Within r2SCAN+rVV10, one Ne atom on free-standing monolayer 1H-MoSe2 with one Se vacancy in the upper face (at the transition state for passing through) (remark: bonds of the sheet break open; new bonds form within the sheet) is found to have a hole widening, mean in-plane move of the nearest Se atoms away from the penetrating species of 0.61 Å, a maximum displacement d_max of any atom in the sheet of 1.61 Å, a substrate deformation energy of 4.83 eV, a total magnetic moment μ_tot (spin contribution) of 0.00 Bohr magnetons, a m_opp,max within the PAW sphere of 0.73 Bohr magnetons and a largest absolute atomic moment inside the PAW augmentation sphere of 0.73 Bohr magnetons.
one He atom on free-standing monolayer 1T-HfS2 with one S vacancy in the upper face (translocation transition state) was studied in r2SCAN+rVV10, where its hole widening, mean in-plane move of the nearest S atoms away from the penetrating species equals 0.23 Å.